Simulation summary

We ran TASK on an F-decorated regular Ge-Ge bond near the Ge(001)/nitrided GeO2 interface (1.1 Å into the Ge from interface 2) (remark: one site in one model; a metastable level in HSE06; the same calculation in HSE06 missed its lab check) and found that its +1/0 CTL with respect to the VBM of Ge is 0.65 eV.